With r2SCAN+D3(BJ)+SOC, we obtain for the (100) surface plane of HfInIr2 (I4/mmm, #139) (6.4-Å-thick slab) a WF of 4.30 eV. Calculations on Al incorporated on the Ti sublattice (Al_Ti) (15-fold site) in Co7Nb4Ti2 (R3m, #160) (1 out of 8) with PET-OMat-S (machine-learned potential) yield a ΔE_sub of -0.06 eV. With rVV10+SOC, we obtain for the (10-10) surface of Mg2Tl (P-62m) (7.0 Å film) a surface energy of 0.63 J/m^2. With PET-OMAD-S+D3(BJ) (machine-learned potential), we obtain for HfS3Se3Zr2 (R3, #146) a lowest Γ-point phonon frequency excluding acoustic modes (imaginary reported as negative) of 68.69 1/cm. Calculations on Sr2IrCuO6 (I4/m) with PBEsol+SOC (remark: not the ground state) yield an average DOS within approximately ±0.2 eV of the Fermi level of 0.884 states/eV per atom and a largest single-site spin moment (m_max) of 0.003 μB. With r2SCAN meta-GGA, we obtain for AsGa2In3Sb4 (Imm2, #44) an E_form of -0.25 eV/atom. With DFT-LDA, we obtain for ClO3Tl (R3m, #160) a computed direct band gap of 4.201 eV. Calculations on a two-dimensional (2D) nanosheet of ordered MoSe1.6Te0.4 (Cm, #8) (2 layers thick) with HSE06 hybrid DFT yield a computed direct band gap of 1.800 eV. With SOGGA, we obtain for the (100) surface plane of Pt3Ti2Zn (C2/m, #12) (4.1-Å-thick slab) a magnetic moment of 0.01 μB per atom. Calculations on Ti6Co5Cu (Immm) with EAM (force field) yield a K0 of 126 GPa. With r2SCAN meta-GGA, we obtain for Mn5ZnGa4 (P4/mmm) a magnetic moment of 1.47 μB per atom. With HSE06 hybrid DFT, we obtain for SrCa2Au3 (P4/mmm) a computed VBM–CBM gap of 0.00 eV.